Computed values

r2SCAN meta-GGA predicts that tetragonal Pd2ZrS4 (I4_1/a) has a magnetic moment per atom of 0.00 μB per atom.
r2SCAN meta-GGA predicts that tetragonal Pt2TiO6 (P4_2/mnm) has a shear modulus G of 84 GPa and an E-modulus of 228 GPa.
DFT (PBEsol) predicts that rhombohedral La2Ge2Te (R-3m) has a K0 of 65 GPa.
Boltzmann equation in r2SCAN predicts that tetragonal AcRhC2 (P4_1) (temperature: 300) has a direction-averaged lattice contribution to the thermal conductivity at 300 K from Boltzmann transport theory at the r2SCAN level of 9.95 W/m-K, a smallest principal value of the lattice thermal conductivity tensor at 300 K from the Boltzmann transport equation with r²SCAN of 8.73 W/m-K, a max/min LTC anisotropy at 300 K (DFT-r2SCAN + BTE) of 1.21, an average phonon linewidth-to-frequency ratio at 300 K from the Boltzmann transport equation with r2SCAN of 0.77 % and a Wigner coherence term as a fraction of the total lattice thermal conductivity at 300 K (r2SCAN, Boltzmann transport) of 1.45 %.